DFT results

OH-terminated amorphous SiO₂ (4.1 OH nm⁻²), reaction O-[C3H9Si]* + MoOF4 → O-MoOF3* + [C3H9Si]F at a full inhibitor layer of (dimethylamino)trimethylsilane (bound by SiMe3(NMe2) + H* → SiC3H9* + C2H7N; 2.8 per nm²), 1.45 nm² periodic slab, gas held at 10 Pa
functional: transition-state theory on optB88-vdW//r2SCAN+rVV10
remark: not checked against measurements; one patch of a glass that a learned potential made; the separated products may be too high; the slab has a lower form; with estimated vibrations
Arrhenius activation energy of desorption of the gaseous product (400 °C): 0.96 eV
log10 of the rate constant of desorption of the gaseous product in s⁻¹ (400 °C): 11.8

β-Si₃N₄(0001) slab carrying 6.0 OH and 6.0 NH surface groups per nm², reaction [C4H12NSi]* + Ru(tmm)(CO)3 → [C4H12NSi]Ru(tmm)(CO)2* + CO (Ru(tmm)(CO)3 = tricarbonyl(trimethylenemethane)ruthenium) at a full inhibitor layer of bis(dimethylamino)dimethylsilane (bound by SiMe2(NMe2)2 + H* → SiC4H12N* + C2H7N; 2.0 per nm²), 1.50 nm² periodic slab, gas held at 10 Pa
functional: transition-state theory on optB88-vdW//r2SCAN+rVV10
remark: not checked against measurements; the slab has a lower form; with estimated vibrations
Arrhenius activation energy of desorption of the gaseous product (250 °C): 0.18 eV
log10 of the rate constant of desorption of the gaseous product in s⁻¹ (250 °C): 12.4

amorphous HfO2 with 6.7 OH per nm², reaction O-H* + HfCl4 → O-HfCl3* + HCl at a full inhibitor layer of hexanethiol (bound by HexSH + OH* → C6H13S* + H2O; 4.2 per nm²), less one molecule per cell,, 1.19 nm² cell, gas at 10 Pa
functional: transition-state theory on rev-vdW-DF2//r2SCAN+rVV10
remark: not checked against measurements; one patch of a glass that a learned potential made; the separated products may be too high; with estimated vibrations
Arrhenius activation energy of desorption of the gaseous product (250 °C): 0.17 eV
log10 of the rate constant of desorption of the gaseous product in s⁻¹ (250 °C): 12.6